[r²SCAN+SOC] Sc3Ru3BP2 (P-62m): average DOS within approximately ±0.2 eV of the Fermi level = 0.207 states/eV per atom
[r²SCAN+D3(BJ)] PtTa2Se6 (C2/m), freestanding sheet, 1L nanosheet: average DOS within approximately ±0.2 eV of the Fermi level = 0.152 states/eV per atom
[DFT-r2SCAN] Sc6SeS5 (C2/m), (010) surface, 5.5 Å film: average DOS within approximately ±0.2 eV of the Fermi level = 0.656 states/eV per atom
[r²SCAN+SOC] La8AgCu2 (010) surface (C2/m), thickness t = 7.7 Å: average DOS within approximately ±0.2 eV of the Fermi level = 1.254 states/eV per atom